Formula & Space group & Method & Remark & Calculated absorption onset energy minus bandgap [eV] & Direct-transition absorption onset at α = 10 × 10⁴ cm⁻¹ [eV] & Linear absorption coefficient (direct transitions, 589 nm) [per μm] & Ideal solar cell efficiency η (thickness L = 0.5 μm, direct absorption) [%] \\
\hline
Ag4InF7 & P-1 & r²SCAN shifted to the HSE06 gap & - & 0.38 & 4.30 & 0.17 & 13.8 \\
SrCuCrS3 & #11 & r²SCAN shifted to the HSE06 gap & - & 0.16 & 2.53 & 3.5 & 24.6 \\
Pb4Te3I2 & #12 & r²SCAN+rVV10 shifted to the HSE06 gap & - & 0.11 & 2.09 & 11 & 26.2 \\
Rb3LaPu2S6 & #12 & r²SCAN+rVV10 shifted to the HSE06 gap & - & 0.54 & 3.69 & 0.00 & 7.1 \\
Cs4PoSe & #123 & r²SCAN shifted to the HSE06 gap with spin–orbit coupling & - & 0.34 & 2.81 & 0.56 & 17.1 \\
BiCr2TaO8 & Cmmm & r²SCAN+U shifted to the HSE06 gap & - & 0.31 & 2.40 & 2.9 & 22.6 \\
Tl2NbBr6 & #14 & r²SCAN+rVV10 shifted to the HSE06 gap & - & 0.18 & 1.47 & 0.00 & 13.6 \\
NiN2Se2 & C2/m & r²SCAN+rVV10 shifted to the HSE06 gap & - & 0.68 & 1.20 & 63 & 8.5 \\
Li3Sc3GeS8 & #166 & r²SCAN shifted to the HSE06 gap & - & 0.05 & 2.96 & 1.4 & 25.0 \\
PbGa2I6 & R3 & r²SCAN shifted to the HSE06 gap with spin–orbit coupling & - & 0.08 & 2.76 & 0.00 & 11.8 \\
BaCu2P2Se6 & #2 & r²SCAN+rVV10 shifted to the HSE06 gap & - & 0.25 & 2.64 & 0.00 & 15.3 \\
Dy2Ti2O5Se2 & #139 & r²SCAN shifted to the HSE06 gap & 4f levels left out & 0.85 & 2.96 & 3.8 & 12.5 \\